Simulation summary

| crystal | space group | system | experiment | functional | remark | result |
|---|---|---|---|---|---|---|
| hafnium molybdenum nitride (Hf3MoN4) | Pmm2, #25 | - | - | OFR2 | - | DOS within ~0.2 eV of EF 0.384 states/eV per atom |
| lithium barium sulfide (Li2BaS2) | I4/mmm, #139 | - | - | r2SCAN0 | - | computed minimum vertical band gap 3.906 eV |
| copper tin antimonide (Cu2SnSb) | R-3m, #166 | - | - | HSE06 | - | heat of formation 0.17 eV atom⁻¹ |
| Hf4BN3 | Pm-3m, #221 | - | - | PET-MAD-S 1.6 (machine-learned potential) | - | heat of formation -1.65 eV atom⁻¹ |
| gold tin antimonide (Au2SnSb) | R-3m, #166 | - | - | rMS-RPBEl | - | DOS within ~0.2 eV of EF 0.455 states/eV per atom; avg. Fermi velocity vF 10.13 10⁵ m/s |
| ordered Al0.25Ga0.75N | P-43m, #215 | - | Al0.25Ga0.75N (alloy, amorphous): optical gap = 4.1 eV (film, from transmission cutoff near 300 nm, UV-visible transmission) | PBEsol | - | computed band gap 2.32 eV |
| ZrSnO4 | C2/c | - | - | RS-DDH | - | computed band gap 5.49 eV |
| Ba-Ca-Cd compound BaCa4Cd | P4/mmm, #123 | under biaxial strain of -3% in the (001) plane | - | r²SCAN | - | DOS within ~0.2 eV of EF 1.210 states/eV per atom; average in-plane stress (tensile positive) -0.488 GPa |
| ordered CdS0.5Se0.5 | I-42d, #122 | - | - | PBEsol | without LO-TO splitting | highest optical phonon frequency at Γ 277 1/cm |
| hafnium ruthenium boride (HfRu2B2) | I4/mmm, #139 | - | - | r²SCAN | - | wavenumber of the lowest-lying optical phonon at the Brillouin zone centre (negative if imaginary) 119.6 1/cm |
| GaNb2C MAX phase | - | under biaxial strain of -1.5% in the (0001) plane | - | r2SCAN+D3(BJ)-ATM+SOC | - | volume 14.1 Å³ per atom |
| MgPb2SSe2 | Imm2, #44 | - | - | r2SCAN+SOC | - | me* 0.23 m_e |